Simulation summary

An I atom (bonded to 3 Ru of the surface; one of 3 alike) of reacted SiI4 (split into ISi (on O and Ru) and 3 × I (on Ru)) on O-precovered Ru(0001) (0.25 ML, hcp sites, 2×2) (coverage 0.99 × 10¹⁴ cm⁻²) was studied in r²SCAN ΔSCF on r²SCAN+rVV10 geometries (remark: not checked against measurements; other products may be lower), where its chemical shift of the iodine 3d5/2 binding energy relative to iodine bonded to silicon in SiI₄ vapour, corrected by adding the work function of the adsorbate-free surface equals -1.63 eV, its initial-state contribution to the I 3d5/2 core-level shift relative to I bonded to Si in gas-phase SiI₄, with the work function of the adsorbate-free surface added equals 1.09 eV and its final-state term of ΔBE(I 3d5/2) vs. I bonded to Si in gas-phase SiI₄, after adding the work function Φ of the adsorbate-free surface equals -2.72 eV. Within PBEsol ΔSCF on r²SCAN+rVV10 geometries, an I atom (bonded to C, and to Hf of the surface) of intact adsorbed EtI on hydroxylated monoclinic HfO₂(1̄11) surface (2.3 terminal OH/nm², 2.3 bridging OH/nm²) (coverage 0.76 × 10¹⁴ cm⁻²) (remark: not checked against measurements) is found to have a core-level I 3d5/2 binding-energy shift (relative to I bonded to C in gaseous EtI) of -0.40 eV. Within r²SCAN ΔSCF on r²SCAN+rVV10 geometries, an I atom (no bond to the surface; accepting 3 H bonds from O) of reacted SiI4 (split into I3Si (on O) and I (with no bond to the surface)) on amorphous Al2O3 with 7.2 OH per nm² (coverage 0.90 per nm²) (remark: not checked against measurements; one small patch, and a learned potential made the glass; the surface is metastable, as it has a lower form; other products may be lower) is found to have an I 3d5/2 binding energy shift relative to I bonded to Si in gas-phase SiI₄ of -2.89 eV, a ΔBE_initial(I 3d5/2) vs. I bonded to Si in SiI₄(g) of -2.21 eV and a screening contribution to the I 3d5/2 binding energy shift with respect to I bound to Si in gaseous SiI₄ of -0.68 eV. Within PBEsol ΔSCF on r²SCAN+rVV10 geometries, an I atom (bonded to Hf; one of 4 alike) of intact adsorbed HfI4 on OH-terminated α-cristobalite SiO₂(101) bearing 4.9 single Si–OH groups per square nanometer (coverage 0.61 × 10¹⁴ cm⁻²) (remark: not checked against measurements) is found to have an I 3d5/2 binding energy shift relative to I bonded to Hf in gas-phase HfI₄ of -1.07 eV.